Calculated properties

intermetallic CaMg8Rh4 [I4/mmm, No. 139] / r²SCAN / interband ε2 (3 eV): 11 / interband ε2 (5 eV): 3.8
intermetallic Nd2Co3Al9 [Cmcm, No. 63] / r²SCAN / interband ε2 (0.5 eV): 39 / interband ε2 (0.75 eV): 15 / interband ε2 (1 eV): 12 / interband ε2 (1.25 eV): 18 / interband ε2 (1.5 eV): 22 / interband ε2 (2 eV): 23
intermetallic In4Ga4Sn [I4/mmm, No. 139] / r²SCAN / interband ε2 (3 eV): 5.5 / interband ε2 (5 eV): 1.2
Ba4SiTeI2 [P2/m, No. 10] / r2SCAN+rVV10 / interband ε2 (0.5 eV): 3.1 / interband ε2 (0.75 eV): 3.6 / interband ε2 (1 eV): 3.8 / interband ε2 (1.25 eV): 4.4 / interband ε2 (1.5 eV): 3.4 / interband ε2 (2 eV): 3.3
intermetallic Hf2NiZn [P4/mmm, No. 123] / r²SCAN / interband ε2 (0.5 eV): 61 / interband ε2 (0.75 eV): 45 / interband ε2 (1 eV): 33 / interband ε2 (1.25 eV): 29 / interband ε2 (1.5 eV): 22 / interband ε2 (2 eV): 17
Mg [R-3m, No. 166] / r²SCAN / interband ε2 (3 eV): 1.8 / interband ε2 (5 eV): 0.33
intermetallic BaSr4Zn5 [P4/mmm, No. 123] / r²SCAN / interband ε2 (0.5 eV): 61 / interband ε2 (0.75 eV): 43 / interband ε2 (1 eV): 23 / interband ε2 (1.25 eV): 12 / interband ε2 (1.5 eV): 9.5 / interband ε2 (2 eV): 11
intermetallic MnCoIr2 [I-4m2, No. 119] / r²SCAN / interband ε2 (0.5 eV): 122 / interband ε2 (0.75 eV): 86 / interband ε2 (1 eV): 58 / interband ε2 (1.25 eV): 50 / interband ε2 (1.5 eV): 44 / interband ε2 (2 eV): 34
Mg6CuZn [I4/mmm] / r²SCAN / interband ε2 (0.5 eV): 53 / interband ε2 (0.75 eV): 45 / interband ε2 (1 eV): 70 / interband ε2 (1.25 eV): 31 / interband ε2 (1.5 eV): 36 / interband ε2 (2 eV): 14
La2Rh6B [Fm-3m] / r²SCAN / interband ε2 (3 eV): 9.5 / interband ε2 (5 eV): 16
lanthanum cobalt silicide LaCo2Si [P6_3/mmc, No. 194] / r²SCAN / interband ε2 (0.5 eV): 49 / interband ε2 (0.75 eV): 36 / interband ε2 (1 eV): 24 / interband ε2 (1.25 eV): 22 / interband ε2 (1.5 eV): 22 / interband ε2 (2 eV): 17
YMgZnIn [F-43m] / r²SCAN / interband ε2 (3 eV): 17 / interband ε2 (5 eV): 4.0
intermetallic BaCaAu2Zn2 [P-3m1, No. 164] / r²SCAN / interband ε2 (0.5 eV): 66 / interband ε2 (0.75 eV): 30 / interband ε2 (1 eV): 20 / interband ε2 (1.25 eV): 22 / interband ε2 (1.5 eV): 19 / interband ε2 (2 eV): 14
Rb2NiBr6 [Fm-3m] / r2SCAN+U+rVV10 / interband ε2 (3 eV): 2.1 / interband ε2 (5 eV): 0.69
La4PSe3 [I4/mmm, No. 139] / r2SCAN+rVV10 / interband ε2 (0.5 eV): 10 / interband ε2 (0.75 eV): 2.3 / interband ε2 (1 eV): 1.4 / interband ε2 (1.25 eV): 0.96 / interband ε2 (1.5 eV): 0.95 / interband ε2 (2 eV): 1.5
Ti2IrPdCu2Ga2 [P-4m2, No. 115] / r²SCAN / interband ε2 (3 eV): 16 / interband ε2 (5 eV): 12